r²SCAN run on CaRuIrC2 [I-4m2] finished: states at the Fermi level = 0.38 per eV per atom
r²SCAN run on TiTaVIr [#47] finished: states at the Fermi level = 0.55 per eV per atom
r²SCAN run on Mg4VPt5 [P4/mmm] finished: states at the Fermi level = 0.34 per eV per atom
r²SCAN run on VNi4Ge [#12] finished: states at the Fermi level = 0.61 per eV per atom
r²SCAN run on Ti3NbN4 [#221] finished: states at the Fermi level = 0.43 per eV per atom
r²SCAN run on YPdZn [Pnma] finished: states at the Fermi level = 0.47 per eV per atom
r²SCAN run on ZrTa6C3S6 [#12] finished: states at the Fermi level = 0.33 per eV per atom
r²SCAN run on Sc6SnSe5 [#12] finished: states at the Fermi level = 0.52 per eV per atom